Simulation summary

MoSe2Te2Ti [P-6m2, #187] | rVV10 (remark: without LO-TO splitting) | maximum zone-center phonon frequency (no LO-TO splitting): 307 cm-1
CsInCdBr6 [P312] | DD-r²SCANH | computed min. direct gap: 5.608 eV
RhSn [P63/mmc, #194] | PBEsol (remark: doubtful) | average band velocity magnitude at E_F: 7.864 10⁵ m/s
InGaBAlP4 [Pm], -3.6% uniaxial strain along [001], other dimensions held | HSE06 | computed min. direct gap: 1.283 eV | total energy per atom referenced to zero strain: 15.86 meV/atom | axial stress under uniaxial loading (tensile positive): -7.478 GPa
ordered Ta0.5Nb0.5W3 [Cmmm, #65] | r²SCAN+SOC | atomic volume: 16.3 Å^3/atom
HfS6Se4Sn4 [P3m1, #156] | rVV10 | atomic volume: 24.7 Å^3/atom
Sc2Si2Zn [P4/mbm, #127] | HSE06 | computed VBM–CBM gap: 0.00 eV
Nb3Se [Pm-3n, #223] | PET-OMAD-S (machine-learned potential) | shear modulus (VRH average): 80.80 GPa | isotropic Young's modulus in the Voigt–Reuss–Hill (VRH) scheme: 207.4 GPa | C11: 279.8 GPa | C12: 99.87 GPa | C44: 75.21 GPa | highest Γ-point phonon frequency of the simulation cell: 260.1 cm-1